{"formula": "monoclinic Zr3CS3", "sg": "P2_1/m, #11", "xc": "DFT (r2SCAN)", "mean interband ε″ (800–2500 nm)": 12}
{"formula": "tetragonal HfSr2O4", "sg": "I4_1/acd, #142", "xc": "r2SCAN shifted to the HSE06 gap", "refractive index in the long-wavelength limit": 1.90, "electronic contribution to the dielectric constant": 3.62, "589 nm refractive index": 1.94, "long-wavelength birefringence": 0.029, "Δn at 589 nm": 0.031, "V-number": 40}
{"formula": "monoclinic Pt5Ge2", "sg": "C2/c, #15", "xc": "DFT (r2SCAN)", "spectral width of the hyperbolic regime [eV]": 0.00, "mean interband ε″ (800–2500 nm)": 51}
{"formula": "Sr3TiMo2O9", "sg": "C2", "xc": "r2SCAN+U", "bulk modulus [GPa]": 180}
{"formula": "rhombohedral WMgF6", "sg": "R-3, #148", "xc": "r2SCAN+U", "Curie temperature [K]": 1.3, "mean-field critical temperature [K]": 1.7, "Weiss constant θ [K]": 1.7, "total magnon bandwidth W_mag [meV]": 0.68, "spin stiffness D [meV Å²]": 1.9, "exchange stiffness constant [pJ/m]": 0.01}
{"formula": "monoclinic TiHfSe4", "sg": "P2/m, #10", "xc": "r2SCAN+rVV10", "Vzz(Hf) [×10²¹ V/m²]": -7.05, "quadrupole asymmetry parameter for hafnium": 0.03, "magnitude of e²qQ/h at the Hf site [MHz]": 574, "highest ν_NQR(Hf) [MHz]": 123, "Vzz(Ti) [×10²¹ V/m²]": -1.70, "quadrupole asymmetry parameter for titanium": 0.01}
{"formula": "Rb2SbCl3F2", "sg": "P-1", "xc": "r2SCAN+rVV10", "effective mass of holes at 6° to the b-axis [m₀]": 2.7, "valence-band hole effective mass at an angle of 6° to the reciprocal axis a* [m₀]": 4.0}
{"formula": "orthorhombic Au2PdSrGe", "sg": "Imm2, #44", "xc": "DFT (r2SCAN)", "elastic stiffness constant C11 [GPa]": 101, "elastic stiffness constant C12 [GPa]": 60.9, "elastic stiffness constant C13 [GPa]": 86.6, "elastic stiffness constant C22 [GPa]": 109, "elastic stiffness constant C23 [GPa]": 86.4, "elastic stiffness constant C33 [GPa]": 129}
{"formula": "cubic IrMn2Si", "sg": "F-43m, #216", "xc": "DFT (r2SCAN)", "DOS(EF) (with SOC) [per eV per atom]": 0.59, "E_coh with spin-orbit coupling [eV per atom]": 4.79}
{"formula": "CaIn2HfO6", "sg": "R3", "xc": "DFT (r2SCAN)", "ab-plane hole mass [m₀]": 5.3, "hole effective mass along the c axis [m₀]": 5.9}
{"formula": "cubic CrAgCs2I6", "sg": "Fm-3m, #225", "xc": "r2SCAN+U+rVV10", "ΔHf [eV per atom]": -1.00}
{"formula": "cubic PtCo3N", "sg": "Pm-3m, #221", "xc": "DFT (r2SCAN)", "mean net atomic charge of Co from Bader analysis [e]": 0.74, "mean net atomic charge of Pt from Bader analysis [e]": -0.85, "mean net atomic charge of N from Bader analysis [e]": -1.38}
{"formula": "monoclinic MoNa2F5", "sg": "C2/c, #15", "xc": "r2SCAN+U", "fully spin-polarised energy range at the top of the valence band [eV]": 3.07, "fully spin-polarised energy range at the bottom of the conduction band [eV]": 0.41}
{"formula": "trigonal Ru2NaRb3O8", "sg": "P-3m1, #164", "xc": "r2SCAN shifted to the HSE06 gap", "ordinary refractive index at 589 nm": 1.95, "refractive index nc at 589 nm": 2.01}
{"formula": "Ti3SiN2", "sg": "P63/mmc", "xc": "DFT (r2SCAN)", "average Bader volume per Ti atom [Å^3]": 8.7, "average Bader volume per Si atom [Å^3]": 19.6, "average Bader volume per N atom [Å^3]": 11.1}
{"formula": "monoclinic RhNi2Cu3O6", "sg": "C2/m, #12", "xc": "r2SCAN+U", "magnetization [T]": 0.18, "Fermi-level spin polarization [%]": 100}
{"formula": "Ca5Rh2Au", "sg": "I4/mcm", "xc": "DFT (r2SCAN)", "maximum ρλ over the transport axes [×10⁻¹⁶ Ω m²]": 32.1}
{"formula": "tetragonal In2NaKBr8", "sg": "I-4m2, #119", "xc": "r2SCAN+rVV10", "magnitude of e²qQ/h at the Na site [MHz]": 0.425, "highest ν_NQR(Na) [MHz]": 0.213}
{"formula": "tetragonal Pd6ZrSc", "sg": "P4/mmm, #123", "xc": "DFT (r2SCAN)", "L* (CIELAB colour)": 83, "CIE a*": -2, "yellowness (b*)": -4, "C*ab": 4}
{"formula": "Y3NiSn7", "sg": "Amm2", "xc": "DFT (r2SCAN)", "5p orbital population per Sn atom (occupied states)": 2.7, "band center ε_5p − EF of occupied Sn states [eV]": -3.14}
{"formula": "tetragonal NiFeSrAs2", "sg": "I-4m2, #119", "xc": "DFT (r2SCAN)", "ΔHf [eV per atom]": -0.69}
{"formula": "tetragonal In5PtNa", "sg": "P4/mmm, #123", "xc": "DFT (r2SCAN)", "imaginary part of the interband dielectric function at 0.5 eV": 52, "imaginary part of the interband dielectric function at 0.75 eV": 60, "imaginary part of the interband dielectric function at 1 eV": 48, "imaginary part of the interband dielectric function at 1.25 eV": 43, "imaginary part of the interband dielectric function at 1.5 eV": 35, "imaginary part of the interband dielectric function at 2 eV": 24}
{"formula": "hexagonal AuYGe", "sg": "P-62m, #189", "xc": "DFT (r2SCAN)", "L* (CIELAB colour)": 76, "CIE a*": 2, "yellowness (b*)": -4, "C*ab": 5}
{"formula": "hexagonal Zn3Ir2RhZr3", "sg": "P-62m, #189", "xc": "DFT (r2SCAN)", "shear modulus of elasticity [GPa]": 48.7, "Young's modulus (Y) [GPa]": 133, "Poisson's ratio": 0.36, "ρ_calc [g cm⁻³]": 10.6, "modulus of hydrostatic compression [GPa]": 156, "AU": 0.70}
{"formula": "cubic PbAuDy", "sg": "F-43m, #216", "xc": "DFT (r2SCAN)", "DOS(EF) (with SOC) [per eV per atom]": 0.06}
{"formula": "triclinic SnFeLa4", "sg": "P-1, #2", "xc": "DFT (r2SCAN)", "5d orbital population per La atom (occupied states)": 2.3, "band center ε_5d − EF of occupied La states [eV]": -1.43, "4f orbital population per La atom (occupied states)": 0.1, "band center ε_4f − EF of occupied La states [eV]": -1.02, "3d orbital population per Fe atom (occupied states)": 6.7, "band center ε_3d − EF of occupied Fe states [eV]": -2.53}
{"formula": "monoclinic CeLiClF4", "sg": "C2/m, #12", "xc": "hybrid DFT (HSE06)", "calculated E_gap [eV]": 2.47}
{"formula": "monoclinic scandium oxyfluoride", "sg": "P2_1/c, #14", "xc": "DFT (r2SCAN)", "me* [m₀]": 5.80}
{"formula": "tetragonal Zn9Pd2Ba", "sg": "I4_1/amd, #141", "xc": "DFT (r2SCAN)", "elastic stiffness constant C11 [GPa]": 112, "elastic stiffness constant C12 [GPa]": 81.4, "elastic stiffness constant C13 [GPa]": 53.1, "elastic stiffness constant C33 [GPa]": 142, "elastic stiffness constant C44 [GPa]": 26.4, "elastic stiffness constant C66 [GPa]": 25.2}
{"formula": "orthorhombic Bi6Ca4O13", "sg": "Amm2, #38", "xc": "DFT (r2SCAN)", "minimum bismuth–oxygen bond distance d_min [angstrom]": 2.05, "minimum calcium–oxygen bond distance d_min [angstrom]": 2.37}
{"formula": "orthorhombic Cu2LiRbCl4", "sg": "I222, #23", "xc": "r2SCAN+rVV10", "volume [Å3/atom]": 24.2}
{"formula": "monoclinic CdMgS2", "sg": "Cm, #8", "xc": "DFT (r2SCAN)", "me* [m₀]": 0.25}